With GGA-PBE, we obtain for HfW (P4/mmm) (remark: doubtful: it includes the strain energy of another functional's geometry) a formation enthalpy of 0.37 eV/atom.